Compound & Symmetry & Method & Result & experiment \\
\hline
TlScTe2 & #166 & r²SCAN+rVV10 shifted to the HSE06 gap & refractive index perpendicular to the c axis at 589 nm 4.18; n_c(589 nm) 3.89 & - \\
MnPO4 & C2/c & r²SCAN+U shifted to the HSE06 gap & principal refractive index at 589 nm (axis nearly normal to the ab plane) 1.68; principal refractive index at 589 nm (7° from a) 1.88; n (E ∥ b, λ = 589 nm) 1.88 & MnPO4 (purpurite, Pnma): refractive index = 1.85 (single crystal, at 589 nm, least principal value) \\
PbPdIO6 & C2 & r²SCAN shifted to the HSE06 gap & principal refractive index at 589 nm (axis nearly normal to the ab plane) 2.48; index of refraction at 589 nm along a principal axis tilted 30° from b 2.70; principal refractive index at 589 nm (31° from a) 2.94 & - \\
In2SiTe6 & #15 & r²SCAN+rVV10 shifted to the HSE06 gap & n (E ∥ b, λ = 589 nm) 3.35; refractive index at 589 nm at 41° to the c axis 3.36; principal refractive index at 589 nm (11° from a) 4.66 & - \\
KCrAs2OSe6 & C2 & r²SCAN+rVV10 shifted to the HSE06 gap & principal refractive index at 589 nm (42° from a) 2.83; refractive index at 589 nm at 32° to the c axis 3.15; n (E ∥ b, λ = 589 nm) 3.29 & - \\
LiGdCl4 & #88 & r²SCAN shifted to the HSE06 gap & refractive index perpendicular to the c axis at 589 nm 1.77; n_c(589 nm) 1.79 & - \\
BiPO4 & P21/m & r²SCAN shifted to the HSE06 gap with spin–orbit coupling & principal refractive index at 589 nm (32° from a) 1.97; n (E ∥ b, λ = 589 nm) 1.99; refractive index at 589 nm at 39° to the c axis 2.07 & - \\
Sr4Zr3TiO12 & #2 & r²SCAN shifted to the HSE06 gap & index of refraction at 589 nm along a principal axis tilted 30° from b 2.07; principal refractive index at 589 nm (44° from a) 2.08; principal refractive index at 589 nm (46° from a) 2.09 & - \\
Mn5OF11 & P1 & r²SCAN+U shifted to the HSE06 gap & refractive index at 589 nm at 51° to the c axis 1.47; index of refraction at 589 nm along a principal axis tilted 17° from b 2.18; principal refractive index at 589 nm (39° from a) 2.56 & - \\
RbMgRhF6 & #74 & r²SCAN shifted to the HSE06 gap & index of refraction for a-polarized light (589 nm) 1.61; n (E ∥ b, λ = 589 nm) 1.54; n_c(589 nm) 1.52 & - \\
C9H11NO6S & #2 & r²SCAN+rVV10 shifted to the HSE06 gap & principal refractive index at 589 nm (9° from a) 1.59; index of refraction at 589 nm along a principal axis tilted 12° from b 1.92; refractive index at 589 nm at 29° to the c axis 2.05 & - \\
Rb2Ba2UO6 & #12 & r²SCAN shifted to the HSE06 gap with spin–orbit coupling & RI (λ = 589 nm, ⊥ ab plane) 1.74; index of refraction for a-polarized light (589 nm) 1.81; n (E ∥ b, λ = 589 nm) 1.83 & - \\
C8H6AgNO2 & #14 & r²SCAN+rVV10 shifted to the HSE06 gap & refractive index at 589 nm at 4° to the c axis 1.67; refractive index nearly perpendicular to (100) at a wavelength of 589 nm 1.96; n (E ∥ b, λ = 589 nm) 2.28 & - \\
Na3CeAc2Se6 & #12 & r²SCAN+rVV10 shifted to the HSE06 gap & refractive index at 589 nm at 37° to the c axis 2.10; n (E ∥ b, λ = 589 nm) 2.20; principal refractive index at 589 nm (47° from a) 2.20 & - \\
Li4Ni5O10 & #2 & r²SCAN+U shifted to the HSE06 gap & index of refraction at 589 nm along a principal axis tilted 26° from b 2.57; principal refractive index at 589 nm (18° from a) 2.86; refractive index at 589 nm at 42° to the c axis 3.02 & - \\
C12H11N3O2 & #2 & r²SCAN+rVV10 shifted to the HSE06 gap & index of refraction at 589 nm along a principal axis tilted 20° from b 1.51; principal refractive index at 589 nm (49° from a) 1.91; refractive index at 589 nm at 40° to the c axis 2.32 & - \\
KNaTl2Cl4 & P2/m & r²SCAN+rVV10 shifted to the HSE06 gap & n (E ∥ b, λ = 589 nm) 1.88; index of refraction for a-polarized light (589 nm) 1.88; RI (λ = 589 nm, ⊥ ab plane) 1.92 & - \\
SrPbSiS4 & #11 & r²SCAN shifted to the HSE06 gap with spin–orbit coupling & n (E ∥ b, λ = 589 nm) 2.59; refractive index at 589 nm at 32° to the c axis 2.66; principal refractive index at 589 nm (13° from a) 2.69 & - \\
AcNbON2 & P4mm & r²SCAN shifted to the HSE06 gap & refractive index perpendicular to the c axis at 589 nm 3.32; n_c(589 nm) 2.67 & - \\
MgZnTe2 & #160 & r²SCAN+rVV10 shifted to the HSE06 gap & refractive index perpendicular to the c axis at 589 nm 2.73; n_c(589 nm) 2.67 & - \\
Ag3Cr(NH3)6(CN)6·2H2O & P-1 & r²SCAN+rVV10 shifted to the HSE06 gap & index of refraction at 589 nm along a principal axis tilted 52° from b 1.72; principal refractive index at 589 nm (27° from a) 1.75; refractive index at 589 nm at 32° to the c axis 1.81 & - \\
Rb2LiCuCl4 & Fddd & r²SCAN+rVV10 shifted to the HSE06 gap & index of refraction for a-polarized light (589 nm) 1.67; n (E ∥ b, λ = 589 nm) 1.67; n_c(589 nm) 1.66 & - \\
BaNbO(IO3)5 & #9 & r²SCAN shifted to the HSE06 gap & principal refractive index at 589 nm (20° from a) 2.06; n (E ∥ b, λ = 589 nm) 2.09; refractive index at 589 nm at 42° to the c axis 2.10 & - \\
Cs2TcIBr5 & #107 & r²SCAN+rVV10 shifted to the HSE06 gap & refractive index perpendicular to the c axis at 589 nm 2.22; n_c(589 nm) 2.37 & - \\